First-principles data

| Compound | Symmetry | Case | Theory | Remark | Result |
|---|---|---|---|---|---|
| Nb3Se4 | #176 | - | DFT (PBEsol) | - | incompressibility 86 GPa |
| K2SO3 | #164 | - | a fit to the RPA's screening (on r2SCAN's bands) | - | inverse screening length 1.37 Å⁻¹ |
| Hg2Ge2AsP3 | C2 | interstitial H | r2SCAN, against HSE06's band edges | - | formation energy of H_i⁺ at the VBM 0.71 eV |
| WMo3 | Fm-3m | (210) surface | r2SCAN meta-GGA | - | electron work function 4.1 eV |
| Cd2Hg2MgTe5 | #8 | - | r2SCAN+rVV10 | - | ΔEf -0.5 eV/atom |
| LaMnGe2 | Cmcm | - | r2SCAN meta-GGA | - | magnetization M 0.0 Bohr magnetons per atom |
| ZnOsSc2 | #225 | (110) surface plane | r2SCAN+rVV10 | - | electron work function 3.9 eV |
| Ni4GeSi3 | P21/m | (012) surface | r2SCAN meta-GGA | on (012), nearest to Si | energy barrier for H2S dissociation from the molecularly adsorbed state (r²SCAN) 0.09 eV; ETS(H2S dissociation, r²SCAN) -0.323 eV |
| Zn3LaSi | #107 | - | DFT (PBEsol) | - | ΔEf -0.5 eV/atom |
| Zr3C2H | #164 | - | r2SCAN meta-GGA | - | density 6.37 g/cc; energy above the convex hull of competing phases 79 meV atom⁻¹; crystal binding energy relative to isolated atoms 6.62 eV/atom; density of states at the Fermi energy 0.38 per eV per atom |
| BaBiBS4 | C2/m | - | r2SCAN+rVV10 | - | density 4.67 g/cc; energy above the convex hull of competing phases 1 meV atom⁻¹; crystal binding energy relative to isolated atoms 4.44 eV/atom |
| Mg7Pt2Au2 | I4/mmm | (112) surface | r2SCAN meta-GGA | - | electron work function 4.0 eV |